Simulation summary

otherwise clean InN(11-20) surface, reaction H2O(g) + H* → OH* + H2(g) (exchange with a surface group; the molecule's H atom bonds to the surface group's H atom, and the rest of the molecule stays on the surface) at a surface In atom, lateral cell area of 1.40 nm²
functional: r²SCAN+rVV10
zero-point vibrational energy (ZPVE) correction to the adsorption energy of the reactant before it reacts: 0.10 eV
zero-point vibrational contribution to the energy of reaction, from isolated reactants to isolated products: -0.11 eV

HF-mediated hydrolysis of the Si–Br bond on halogen-etched silicon in aqueous media (cluster model: Si(SiH3)3–Br), 3 extra explicit H2O, [etchant] = 1 M, associative pathway
functional: DLPNO-CCSD(T)/CBS//B3LYP-D4 plus ωB97M-V/SMD solvation
remark: this method missed its lab check; the change with temperature is unreliable; another of the molecules may react from a side branch more easily; rough, as its top isn't a saddle
base-10 logarithm of the per-bond Eyring rate in s⁻¹ at 80 °C and an etchant concentration of 1 mol L⁻¹: 4.5

a-InGaO (In:Ga = 1:5), Ga atom (neighbours O at 1.83, 1.83, 1.86 and 1.95 Å; nearest metal Ga at 2.75 Å; 3.12 Å from the defect) at an O vacancy (charge +2; the missing O was bonded to 3 Ga; nearest metals Ga at 2.2 Å, Ga at 2.6 Å, Ga at 2.9 Å, Ga at 3.1 Å and Ga at 3.1 Å)
functional: r²SCAN ΔSCF
remark: not checked against measurements; a learned potential made the glass; without the cell's charged background, about 0.2 eV higher per unit of positive charge
E_B(Ga 2p) − ⟨E_B(Ga 2p, defect-free film)⟩: 1.09 eV

slab of Ge(111) whose top-layer atoms are each capped with one H, etch step (*Ge)2GeCl2 + HCl(g) → (*Ge)GeCl3 + *GeH (HCl breaking the Ge-Ge back bond; once the site has reacted with 1 HCl), 1.25 nm² slab model
functional: r²SCAN+rVV10
Ge-Cl distance at the transition state (a bond that the reaction forms): 2.56 Å
Ge-H distance at the transition state (a bond that the reaction forms): 1.83 Å
scissile Cl–H bond length in the transition structure: 1.56 Å
TS bond distance of the Ge–Ge bond cleaved in the reaction: 3.04 Å
lower-bound value of the transition structure's imaginary frequency: 775 cm-1

amorphous SiO2 of low density, reaction Si-O + NH3 → Si-NH2 + H-O of one molecule with one Si-O bond, lowest found in a search over such bonds
functional: r²SCAN on r²SCAN+rVV10 geometries
remark: barely checked against measurements; the glass is a bond-switching model; probably about 0.2 eV too low, to judge by coupled cluster on molecules
energy of the transition state with respect to the separated reactants (free molecule and glass): 0.76 eV

the reaction Si3H8* → SiH3SiH2SiH2* + H* on Si-terminated NiSi2(111) precovered with 1.7 PF3 per nm², 1.15 nm² cell
functional: rev-vdW-DF2
remark: this method missed its lab check on clean surfaces' barriers; only an estimate, as no saddle converged; it binds differently on the clean surface
TS energy shift, covered minus clean surface, gas-referenced: -0.10 eV

Zr-N bond breaking by aqueous H3PO4 etchant on surface-oxidized Zr nitride (surface cluster model Zr(OH)3-NHZr(OH)3), 3 added explicit waters, c(etchant) = 1 mol/L, via initial addition of the new group to the metal
functional: r²SCAN-D4/SMD//B3LYP-D4
remark: this method missed its lab check; includes the metal's uptake of water; the metal may hold too few waters; forms with a further bridge, which can be much lower, were left out
Gibbs energy of the Zr–N cleavage transition state (TS2) at 25 °C measured from the reactants at infinite separation: -142.5 kJ mol⁻¹

Ta5N6 (P63/mcm), Cr interstitial
functional: optB86b-vdW on r²SCAN geometries
remark: not checked against measurements
E_sol(Cr) vs. bulk Cr: 1.91 eV

N on O's site near the interface of monoclinic HfO2(001) on amorphous SiO2, monoclinic HfO2, 0.5 Å from interface 2, Hf CN = 2, Si CN = 1
functional: HSE06 hybrid DFT
remark: one site in one model; involves a charge at which the stack's own anions bond to each other; this method missed its lab check; includes rebonding
ΔQ = (Σ m_i ΔR_i²)^½ between charge states +1 and 0: 13.4 amu^½ Å

the reaction PH3* → PH2* + H* on Al-terminated NiAl(100)
functional: RPBE//rev-vdW-DF2
remark: not checked against measurements
reaction energy E_rxn, non-interacting separate adsorbates: -1.14 eV

clean Si(100)-p(2×2) surface with asymmetric dimers, C atom (bonded to 2 H, N and C; C-N 1.50 Å, C-C 1.52 Å; one of 2 alike) of intact adsorbed Hf(NEtMe)4, surface coverage 0.42 nm⁻²
functional: HSE06 ΔSCF on r²SCAN+rVV10 geometries
remark: not checked against measurements
C 1s CLS relative to C bonded to 2 H, one N and one C in an isolated Hf(NEtMe)4 molecule: 0.07 eV

wurtzite AlN (P63mc), Sr on Al's site, net spin 2 μB at charge +1 and 1 μB at charge 0
functional: HISS
remark: from an extrapolated curve; such barriers missed their lab check, and real ones can be far lower
E_b,p (classical, CC diagram, q = 0 before capture): 0.02 eV

clean InP(110), Ru atom (in O3Ru; bonded to 3 O, and to In of the surface) of reacted RuO4 (split into O3Ru (on In and P) and O (on In and P)), surface coverage 0.68 nm⁻²
functional: HSE06 ΔSCF on r²SCAN+rVV10 geometries
remark: not checked against measurements; other products may be lower; less sure, as electrons probably drifted into a level that the hole pulls down; less sure for a transition metal in a compound
shift in Ru 3d5/2 core ionisation energy relative to ruthenium attached to 4 O in RuO4 gas: -9.95 eV

product complex for the gas-phase ligand-exchange reaction RhF6 + In(CH3)3 → Rh(CH3)F5 + In(CH3)2F, quartet electronic state
functional: ωB97X-D3(BJ)
spin density summed over the first reactant's atoms: 2.08

hexafluoroacetylacetone (enol) adsorbed on bare monoclinic HfO2(001), coverage 0.95 per nm², reacted: split into C5HO2F6 (on Hf and O) and H (on O), 1 O-H bond opened
functional: rev-vdW-DF2//r²SCAN+rVV10
remark: not checked against measurements; the surface is metastable, as it has a lower form; other products may be lower
energy change on reactive adsorption of the gas-phase molecule (negative if exothermic): -3.53 eV

diamond(100)-(2×1), with one H on each dimer atom, after replacing 15.8 H per nm² by F, removal of one surface atom as CF(g), A = 1.01 nm² per surface cell
functional: RPBE//r²SCAN+rVV10
remark: not checked against measurements; an upper bound
E_removal (easiest site found, any ligands from the surface): 7.42 eV

the reaction CH3CHCH2N(CH3)CH3* → CH3N(CH3)CH2CHCH2* + H* on Al/Cu-terminated θ-CuAl2(101)
functional: RPBE//rev-vdW-DF2
reaction barrier measured from the adsorbed reactant: 1.43 eV

Nb4N3 (I4/mmm), calcium impurity atoms dissolved, element-rich limits at μ_i = μ_i(pure element) or where a vacancy formation energy reaches zero, other compounds neglected
functional: optB86b-vdW on r²SCAN geometries
remark: the same calculation in r2SCAN missed its lab check
activation energy for Nb-vacancy-mediated diffusion at equilibrium under Nb-rich conditions, referenced to the most stable site: 5.39 eV
activation energy for Nb-vacancy-mediated diffusion at equilibrium under N-rich conditions, referenced to the most stable site: 3.38 eV

ZnO, K substituting for Zn, charge 0, spin 1/2, about Cs symmetry, nucleus: O with 3 Zn at 2.04 to 2.07 Å and 1 K at 2.39 Å, with the most spin
functional: PBEsol on HSE06 geometries
remark: another electronic state than HSE06's
isotropic ¹⁷O HFCC: -14.5 MHz
A_dip(¹⁷O) (A∥ = A_iso + 2A_dip): -40.7 MHz
oxygen-17 quadrupole coupling constant (QCC): -1.02 MHz
net spin within the atom's Voronoi cell: 0.287 electrons

an O vacancy with added F near the interface of amorphous ZrO2 on amorphous Al2O3, 0.1 Å into the amorphous Al2O3 from interface 1
functional: HSE06 hybrid DFT
remark: one site in one model; not checked against measurements
F binding energy at fixed charge state q = +1 (free-atom reference, positive = bound): 7.04 eV
F binding energy at fixed charge state q = 0 (free-atom reference, positive = bound): 5.89 eV
F binding energy at fixed charge state q = -1 (free-atom reference, positive = bound): 5.41 eV
energy required to remove the F atom to a free atom, with the Fermi level at the CBM of amorphous ZrO2: 5.49 eV

Rh(hfac)(CO)2* → Rh(CF3C(O)CC(CF3)O)(CO)2* + H* on Rh(111) at 4.5 C2H5 per nm² precoverage, 1.57 nm² cell, hfac: hexafluoroacetylacetonate
functional: harmonic transition-state theory on RPBE//rev-vdW-DF2
remark: the barrier may be too high, as the path starts above the reactants' lowest state; may be too fast, as any rise to the separated fragments isn't counted; the reactant is unbound in this method, so this means little
log10 k_f(200 °C) in s⁻¹: -13.3
log10 k_f(300 °C) in s⁻¹: -8.9
log10 k_f(400 °C) in s⁻¹: -5.7

alpha-Al2O3 (R-3c), Ca on Al's site next to F on O's site, charge -1, spin 1/2, about C1 symmetry, nucleus: O with 4 Al at 1.82 to 2.04 Å, 2.03 Å from the atom with the most spin
functional: PBEsol on HSE06 geometries
remark: this charge is never the stable one
isotropic ¹⁷O HFCC: -149 MHz
A_dip(¹⁷O) (A∥ = A_iso + 2A_dip): -9.27 MHz
oxygen-17 quadrupole coupling constant (QCC): 2.36 MHz
net spin within the atom's Voronoi cell: 0.093 electrons

amorphous InGaZnO4 with 6.9 OH per nm², band of the rock of CH2 bonded to C and N (mixed with the rock of CH3 bonded to C; the higher in wavenumber of 2 such; one mode per cell) at the reacting site before the step O-SiH2(NEt2)* + H2O → O-SiH2(OH)* + HNEt2 (earlier: SiH2(NEt2)2 binds at O-H and loses NEt2 as HNEt2), 1.2 nm² cell
functional: r²SCAN+rVV10
remark: not checked against measurements; one small patch, and a learned potential made the glass
I_IR per cell (E ⊥ surface): 2.7 km/mol

[VCl2(OH)2(H2O)2]⁻ in aqueous solution, octahedrally coordinated, triplet spin state
functional: B3LYP-D4/C-PCM with 12 explicit outer waters
average vanadium–chlorine bond length: 2.488 Å
mean vanadium–oxygen distance for coordinated OH⁻: 1.901 Å
mean V–O(water) bond distance: 2.143 Å
number of hydrogen bonds donated to outer-sphere water molecules: 5
number of H-bonds accepted from outer-shell waters: 10

(111)-oriented AlAs surface (F-43m), 19.7 Å slab, relaxed in a 1×1 cell, cut between planes 2.46 Å apart, Al-terminated face (other face As-terminated), outermost As atom
functional: r2SCAN meta-GGA
remark: may depend on the slab's thickness
out-of-plane displacement Δz from the bulk site (positive outward): 0.21 Å
in-plane shift Δr_∥ from the bulk lattice site: 0.00 Å
Bader charge: -2.06 e
shortest As-Al interatomic distance: 2.421 Å
magnetic moment on the atom: 0.03 μ_B

ZB ZnS(110) at a coverage of 1 H2S per top-layer Zn (2/3 as H2S*, 1/3 as SH* + H*), band of the scissor of SH2 bonded to Zn (2 modes per cell) at the reacting site after the step S-H* + HfCl4 → S-HfCl3* + HCl, A_cell = 1.2 nm²
functional: r²SCAN+rVV10
remark: the product may have lower forms
harmonic vibrational frequency (intensity-weighted average): 1156 cm-1
ω_harm (D in place of H): 829 cm-1

diffusion of the Co vacancy along the Σ11 (113)[1-10] symmetric tilt grain boundary in fluorite CoSi2
functional: DFT (PBEsol)
remark: not checked against measurements
migration energy along [1-10]: 2.01 eV

gaseous CF2BrI, name: bromodifluoroiodomethane
functional: binary-encounter-Bethe (BEB) theory on G0W0 levels//ωB97X-D3(BJ)
remark: not checked against measurements
electron-impact ionization rate constant (Maxwellian EEDF, T_e = 2 eV): 3.5e-16 m³/s
electron-impact ionization rate constant (Maxwellian EEDF, T_e = 3 eV): 2.9e-15 m³/s
electron-impact ionization rate constant (Maxwellian EEDF, T_e = 5 eV): 1.8e-14 m³/s
electron-impact ionization rate constant (Maxwellian EEDF, T_e = 10 eV): 9.2e-14 m³/s

gas-phase dissociative electron attachment e⁻ + YCp2(SiH3) → YCp2⁻ + SiH3
functional: B2GP-PLYP-D3(BJ)//ωB97X-D3(BJ)
remark: not checked against measurements
thermodynamic threshold (T = 0 K): 2.54 eV

intermediate of the gas-phase ligand exchange Ru(dmpd)2 + AlCl3 → Ru(dmpd)Cl + Al(dmpd)Cl2, singlet, with both the old and the new bonds; dmpd: 2,4-dimethylpentadienyl
functional: ωB97M-V//ωB97X-D3(BJ)
remark: not checked against measurements
ΔH(298 K) relative to separated reactants: -67.9 kJ mol⁻¹

TS for inward diffusion of N at Ru(10-10), 10.1 N/nm² (7/cell), weakest-bound adatom, surface ↔ subsurface (≤ 2.15 Å deep), most stable site of each, rest on the surface
functional: rev-vdW-DF2
remark: the saddle leads to a state with another adatom moved
N local-mode frequency, lower of two normal to the migration path, host frozen: 338 cm-1
larger of the two nitrogen normal-mode frequencies transverse to the reaction path with the host immobilized: 750 cm-1

amorphous Ga2O3, O atom (bonded to 3 Ga; 3.70 Å from the defect) at interstitial H (charge -1; as a hydroxyl; nearest metals Ga at 2.4 Å, Ga at 2.6 Å, Ga at 2.6 Å, Ga at 2.7 Å and Ga at 2.8 Å)
functional: r2SCAN meta-GGA
remark: such values missed their lab check; a learned potential made the glass; metals trap two of the electrons; includes a lasting rearrangement of the glass
¹⁷O quadrupolar coupling constant C_Q: 7.57 MHz
quadrupolar asymmetry: 0.09